We ran GGA-PBEsol on the (100) surface of Mg2YAu [Cmcm] (10.9 Å film) and found that its density of states within about 0.2 eV of the Fermi level is 0.701 states/eV per atom.
We ran DFT-LDA on Al2CO [I-42d] and found that its calculated smallest direct gap is 2.239 eV.
We ran DFT-LDA on Rb-site Ba in Rb2SeF4Br2 [I4/mmm] (on 1 of 8 sublattice sites) (remark: doubtful) and found that its net spin moment of the cell is 0.104 μB and its largest spin moment on one atom is 0.013 μB.
When Ir-site Au in LaTa2Ir2 [I4/mmm] (on 1 of 10 sublattice sites) is calculated with r²SCAN, the density of states within about 0.4 eV of the Fermi level is 0.613 states/eV per atom.